Computed values

compound; case; theory; result
gaseous SbHBr⁻; singlet, anion of: bromohydridoantimony; ωB97X-D3(BJ); "d(Sb–H) 1.718 Å; d(Sb–Br) 2.611 Å; bromine–antimony–hydrogen angle 92 degrees"
gaseous SbH2(vinyl); -; PBE0-D3(BJ); "R(Sb-H), central atom-ligand 1.713 Å; R(Sb-C), central atom-ligand 2.136 Å; q(Sb) of the central atom, IAO 0.43 e; Bader partial charge on the Sb centre 1.03 e"